First-principles data

According to LAK on r2SCAN geometries, an In atom (bonded to 6 O at 2.12 to 2.28 Å) in amorphous InGaZnO4 generated with a cooling rate of 3 K/ps (quenched, defect-free, sample ID 2) (remark: such values missed their lab check, which had only other elements; a learned potential made the glass; the sign means little, as η is near 1) has an indium-115 quadrupolar coupling C_Q of 135 MHz.

According to r2SCAN with semicore states, an In atom (bonded to 5 O at 2.04 to 2.57 Å) in a-In-Ga-O (cation ratio In:Ga = 3:1) (quenched, defect-free, sample ID 4) (remark: such values missed their lab check, which had only other elements; a learned potential made the glass; the sign means little, as η is near 1) has an indium-115 quadrupolar coupling C_Q of 383 MHz.

According to r²SCAN, an In atom (bonded to 5 O; to 6 O without the defect; 2.44 Å from the defect) at interstitial H (charge +1; as a hydroxyl; nearest metals Zn at 2.3 Å, In at 2.4 Å, Ga at 2.5 Å, Zn at 2.7 Å and In at 3.0 Å) in amorphous multicomponent oxide with In, Ga and Zn cations in a mole ratio of 4:2:3 (remark: such values missed their lab check, which had only other elements; a learned potential made the glass; includes a lasting rearrangement of the glass) has an indium-115 quadrupolar coupling C_Q of -260 MHz and a quadrupolar asymmetry of 0.84.

According to HSE06 on r2SCAN geometries, an In atom (bonded to 5 O at 2.01 to 2.59 Å) in amorphous multicomponent oxide with In, Ga and Zn cations in a mole ratio of 3:1:2 (quenched, defect-free, sample ID 2) (remark: such values missed their lab check, which had only other elements; a learned potential made the glass) has an indium-115 quadrupolar coupling C_Q of -344 MHz.

At the r²SCAN level, an In atom (bonded to 5 O; 3.46 Å from the defect) at interstitial H (charge -1; as H on metal; nearest metals Zn at 1.7 Å, Zn at 1.8 Å, In at 2.1 Å, In at 3.1 Å and In at 3.3 Å) in amorphous In-Ga-Zn oxide (In:Ga:Zn = 2:1:1) (remark: such values missed their lab check, which had only other elements; a learned potential made the glass; usually not the lowest form at this charge) shows an indium-115 quadrupolar coupling C_Q of -149 MHz and a quadrupolar asymmetry of 0.79.

According to HSE06 on r2SCAN geometries, an In atom (bonded to 6 O; to 5 O without the defect; 1.65 Å from the defect) at an O vacancy (charge +2; the missing O was bonded to 3 In; nearest metals In at 1.7 Å, In at 2.3 Å, In at 2.4 Å, In at 3.1 Å and In at 3.3 Å) in amorphous multicomponent oxide with In, Ga and Zn cations in a mole ratio of 10:1:1 (remark: such values missed their lab check, which had only other elements; a learned potential made the glass; includes a lasting rearrangement of the glass) has an indium-115 quadrupolar coupling C_Q of 277 MHz.

According to LAK on r2SCAN geometries, an In atom (bonded to 4 O and 1 H; to 5 O without the defect; 1.93 Å from the defect) at an O vacancy holding two H (charge 0; as two H on metals; the missing O was bonded to 2 In and 2 Zn; nearest metals Zn at 1.9 Å, In at 2.1 Å, In at 2.2 Å, Zn at 3.0 Å and Zn at 3.3 Å) in a-In-Zn-O (cation ratio In:Zn = 1:2) (remark: such values missed their lab check, which had only other elements; a learned potential made the glass) has an indium-115 quadrupolar coupling C_Q of 278 MHz.

According to LAK on r2SCAN geometries, an In atom (bonded to 5 O; 3.83 Å from the defect) at interstitial H (charge -1; as H on metal; nearest metals In at 1.8 Å, In at 2.2 Å, Ga at 2.6 Å, In at 2.8 Å and In at 3.4 Å) in amorphous multicomponent oxide with In, Ga and Zn cations in a mole ratio of 3:1:1 (remark: such values missed their lab check, which had only other elements; a learned potential made the glass; usually not the lowest form at this charge; includes a lasting rearrangement of the glass) has an indium-115 quadrupolar coupling C_Q of 192 MHz.

According to LAK on r2SCAN geometries, an In atom (with a share of the trapped electrons; neighbours O at 2.06, 2.07, 2.19 and 2.23 Å; nearest metal In at 2.99 Å; 3.21 Å from the defect) at interstitial H (charge -1; as a hydroxyl; nearest metals In at 2.6 Å, In at 2.7 Å, In at 2.7 Å, In at 3.2 Å and In at 3.2 Å) in In2O3 in the amorphous state (remark: such values missed their lab check, which had only other elements; a learned potential made the glass; it may ionize in a larger cell; metals trap two of the electrons, and in HSE06 such forms are almost never as stable as charge +1; includes a lasting rearrangement of the glass) has an indium-115 quadrupolar coupling C_Q of -214 MHz and a quadrupolar asymmetry of 0.57.

At the HSE06 on r2SCAN geometries level, an In atom (bonded to 5 O at 2.03 to 2.25 Å) in amorphous In-Ga-Zn oxide (In:Ga:Zn = 5:1:3) (defect-free, quenched sample 4) (remark: such values missed their lab check, which had only other elements; a learned potential made the glass) shows an indium-115 quadrupolar coupling C_Q of -323 MHz.